r2SCAN predicts that NbTcB (space group Cmcm) has a density ρ of 9.01 g/cc, an energy above the lowest-energy combination of other phases of 108 meV atom⁻¹, an atomisation energy per atom of 6.82 eV/atom and a total DOS at the Fermi energy of 0.68 per eV per atom. r2SCAN predicts that Hf2Ti2SbAs (space group P4mm) has a density ρ of 9.64 g/cc, an atomisation energy per atom of 5.36 eV/atom and a total DOS at the Fermi energy of 0.582 per eV per atom. r2SCAN+U gives monoclinic Ca$_2$TiTcO$_6$ (space group P2$_1$/c, No. 14) a density ρ of 4.69 g/cc and an energy above the lowest-energy combination of other phases of 3 meV atom⁻¹. r2SCAN gives SmPd2In (space group Fm-3m, No. 225) a density ρ of 9.95 g/cc, an energy above the lowest-energy combination of other phases of 48 meV atom⁻¹ and a total DOS at the Fermi energy of 0.58 per eV per atom.